{"compound": "BaAu2Ga2", "space_group": "I4/mmm, tetragonal", "method": "DFT (PBEsol)", "formation energy from the elements [eV atom⁻¹]": -0.58}
{"compound": "YScIn2N4", "space_group": "P2/m, monoclinic", "method": "PET-OMat-S+D3(BJ) (machine-learned potential)", "formation energy from the elements [eV atom⁻¹]": -0.93}
{"compound": "TiTaIn2", "space_group": "P4/mmm, tetragonal", "method": "hybrid DFT (HSE06)", "formation energy from the elements [eV atom⁻¹]": -0.06}
{"compound": "Zr3CN2", "space_group": "P-62m", "method": "r2SCAN+D3(BJ)-ATM", "formation energy from the elements [eV atom⁻¹]": -1.19}
{"compound": "SrYPt2", "space_group": "Amm2, orthorhombic", "method": "DFT (PBEsol)", "formation energy from the elements [eV atom⁻¹]": -0.91}
{"compound": "Na2In3Br4Cl", "space_group": "C2/m", "method": "DFT (r2SCAN)", "formation energy from the elements [eV atom⁻¹]": -1.25}
{"compound": "BaYAgSe3", "space_group": "Cmcm", "method": "hybrid DFT (HSE06)", "formation energy from the elements [eV atom⁻¹]": -1.78}
{"compound": "NaLaTi2O6", "space_group": "R3, rhombohedral", "method": "RPA@r2SCAN", "remark": "doubtful: it includes the strain energy of another functional's geometry", "formation energy from the elements [eV atom⁻¹]": -3.24}
{"compound": "LaRhGe", "space_group": "P-6m2, hexagonal", "method": "RPA@r2SCAN", "formation energy from the elements [eV atom⁻¹]": -0.79}
{"compound": "WPtCd", "space_group": "P4/nmm, tetragonal", "method": "rev-vdW-DF2", "remark": "doubtful: it includes the strain energy of another functional's geometry", "formation energy from the elements [eV atom⁻¹]": -0.14}
{"compound": "TaBS", "space_group": "R-3m, rhombohedral", "method": "BEEF-vdW", "formation energy from the elements [eV atom⁻¹]": -0.95}
{"compound": "CdPbSSe", "space_group": "R3m, rhombohedral", "method": "DFT (LDA)", "remark": "doubtful: it includes the strain energy of another functional's geometry", "formation energy from the elements [eV atom⁻¹]": -0.40}
{"compound": "Ta4Al3GaB4", "space_group": "Cm", "method": "MACE-MPA-0 (machine-learned potential)", "formation energy from the elements [eV atom⁻¹]": -0.50}
{"compound": "Li6As2O6SeS", "space_group": "R3, rhombohedral", "method": "MACE-MPA-0 (machine-learned potential)", "remark": "doubtful: it relaxed to a cell whose proportions differ from the given one's by over 8%", "formation energy from the elements [eV atom⁻¹]": -1.28}
{"compound": "Cs3RbN6Cl2", "space_group": "P4, tetragonal", "method": "PET-OMat-S (machine-learned potential)", "formation energy from the elements [eV atom⁻¹]": -0.84}
{"compound": "LaGaZn", "space_group": "C2/m, monoclinic", "method": "r2SCAN+D4+SOC", "formation energy from the elements [eV atom⁻¹]": -0.61}
{"compound": "AgAsCO", "space_group": "P21/m, monoclinic", "method": "r2SCAN+D3(BJ)", "formation energy from the elements [eV atom⁻¹]": -0.05}
{"compound": "AgIn", "space_group": "Amm2, orthorhombic", "method": "DFT (PBEsol)", "formation energy from the elements [eV atom⁻¹]": 0.01}
{"compound": "Ga2AlB2N5", "space_group": "R3m, rhombohedral", "method": "DFT (r2SCAN)", "formation energy from the elements [eV atom⁻¹]": -0.74}
{"compound": "CaLaPdCu", "space_group": "Amm2, orthorhombic", "method": "OFR2", "remark": "doubtful: it includes the strain energy of another functional's geometry", "formation energy from the elements [eV atom⁻¹]": -0.45}
{"compound": "cubic inverse perovskite Ba3SnN", "method": "optB88-vdW", "formation energy from the elements [eV atom⁻¹]": -0.67}
{"compound": "AlSc2Zr", "space_group": "P4/mmm, tetragonal", "method": "r2SCAN+SOC", "remark": "doubtful: it includes the strain energy of another functional's geometry", "formation energy from the elements [eV atom⁻¹]": -0.26}
{"compound": "CaRhNi", "space_group": "Imma, orthorhombic", "method": "DFT (PBEsol)", "formation energy from the elements [eV atom⁻¹]": -0.32}
{"compound": "Sn2ZrSiO6", "space_group": "R3, rhombohedral", "method": "r2SCAN+rVV10", "formation energy from the elements [eV atom⁻¹]": -2.46}
{"compound": "CoAl2", "space_group": "I4/mmm, tetragonal", "method": "DFT (r2SCAN)", "formation energy from the elements [eV atom⁻¹]": -0.39}
{"compound": "TiSiO4", "space_group": "Pmc21", "method": "WC", "remark": "doubtful: it includes the strain energy of another functional's geometry", "formation energy from the elements [eV atom⁻¹]": -2.86}
{"compound": "AlPtCu4", "space_group": "F-43m", "method": "DFT (r2SCAN)", "formation energy from the elements [eV atom⁻¹]": -0.17}
{"compound": "TaNb2Au6Ga3", "space_group": "Cmmm", "method": "r2SCAN+SOC", "formation energy from the elements [eV atom⁻¹]": -0.12}
{"compound": "MgNi2B2", "space_group": "I4/mmm, tetragonal", "method": "r2SCAN+rVV10", "formation energy from the elements [eV atom⁻¹]": -0.26}
{"compound": "NaZnP", "space_group": "P-6m2, hexagonal", "method": "DFT (r2SCAN)", "formation energy from the elements [eV atom⁻¹]": -0.52}
{"compound": "LiSe8", "space_group": "C2/m, monoclinic", "method": "BEEF-vdW", "formation energy from the elements [eV atom⁻¹]": -0.08}
{"compound": "KAgSe", "space_group": "P4/nmm", "method": "DFT (PBEsol)", "formation energy from the elements [eV atom⁻¹]": -0.65}